{"compound": "C13H21NaO4", "space_group": "P1, No. 1", "method": "r²SCAN+rVV10", "electron mass (at 11° from a) [m_e]": 1.8, "electron mass (at 12° from the normal to the ac plane) [m_e]": 2.8}